Calculated properties

Compound & System & Theory & Remark & Result \\
\hline
a-ZrO$_{2}$/a-SiO$_{2}$ stack & O atom (bonded to 2 Zr at 1.90 to 2.00 Å with an angle of 120°; 2.4 Å from the defect's centre; 0.2 Å into the amorphous SiO2 from the interface) at interstitial H (charge -1; 2.5 Å into the amorphous SiO2 from the interface) in a stack & r2SCAN ΔSCF on HSE06 geometries & atoms' shifts narrowly missed their lab check; one small model of the interface & E$_{B}$(O 1s, with defect) − E$_{B}$(O 1s, same atom without defect) -1.76 eV \\
wurtzite AlN & B$_{\mathrm{Al}}$-C$_{\mathrm{N}}$ complex, charge 0, spin 1/2, about C1 symmetry, nucleus: Al with 3 N at 1.87 to 1.91 Å and 1 C at 2.02 Å, 2.02 Å from the atom with the most spin & DD-PBE0 on HSE06 geometries & the isotropic part lacks core polarization & a$_{iso}$(²⁷Al) 1.63 MHz; ²⁷Al anisotropic hyperfine constant b (A∥ = a + 2b) 6.43 MHz \\
4H-SiC & Be$_{\mathrm{Si}}$-Ti$_{\mathrm{Si}}$ complex, 4H polytype, charge -2, on the Si site with 4 C at 1.89 to 1.90 Å and the Si site with 4 C at 1.88 to 1.89 Å, atom: C with 2 Si at 1.81 Å, 1 Be at 1.91 Å and 1 Ti at 1.93 Å, 1.9 Å from the defect & PBEsol ΔSCF on r2SCAN geometries & such values missed their lab check & C 1s XPS chemical shift vs. the equivalent site in the defect-free crystal -1.99 eV; C 1s XPS chemical shift vs. the mean of all carbon sites in the defect-free crystal -2.01 eV \\
Ba-substituted m-phase Hf$_{0.5}$Zr$_{0.5}$O$_{2}$ (P21/c) with a Ba cation fraction of 6.25% and a compensating O-vacancy fraction of 3.12% & 0% biaxial strain relative to the polar phase's (111) plane, lowest-energy orientation for this phase, one Hf$_{15}$Zr$_{15}$Ba$_{2}$O$_{62}$ SQS cell & r2SCAN+rVV10 & - & effective coordination number of O 3.1; mean O bond length 2.126 angstrom \\